DFT results

compound, system, functional, remark, isotropic ⁴³Ca hyperfine coupling a [MHz], axial ⁴³Ca hyperfine coupling b (A∥ = a + 2b) [MHz]
wurtzite GaN, "calcium replacing gallium neighboring a nitrogen monovacancy, charge +1, spin 1/2, about Cs symmetry, nucleus: Ca with 3 N at 2.21 to 2.25 Å, part of the defect, 3.21 Å from the atom with the most spin", PBEsol on HSE06 geometries, the isotropic part lacks core polarization, -33.0, -4.92